* Y$_{3}$BiO$_{6}$ in Cmc2$_{1}$: hybrid DFT (HSE06) ε$_{inf}$ 4.47, refractive index n 2.11, linear birefringence 0.119, reflectance R (hν < E$_{g}$) 0.128, electronic polarizability α$_{e}$ 18.5 Å³ per formula unit
* Sr$_{2}$Cu$_{2}$SeSF$_{2}$ in P4mm: DFT (r2SCAN) ε$_{inf}$ 5.11, lattice contribution to the static dielectric constant 7.30, refractive index n 2.26, linear birefringence 0.362, reflectance R (hν < E$_{g}$) 0.149, electronic polarizability α$_{e}$ 19.3 Å³ per formula unit
* Na2C3O2 in C2/c: DFT (r2SCAN) ε$_{inf}$ 2.57, lattice contribution to the static dielectric constant 2.84, refractive index n 1.60, linear birefringence 0.280, reflectance R (hν < E$_{g}$) 0.053, electronic polarizability α$_{e}$ 7.64 Å³ per formula unit
* AgZn$_{2}$AlS$_{4}$ in I$\bar{4}$2m: hybrid DFT (HSE06) ε$_{inf}$ 5.12, refractive index n 2.26, linear birefringence 0.029, reflectance R (hν < E$_{g}$) 0.150, electronic polarizability α$_{e}$ 22.5 Å³ per formula unit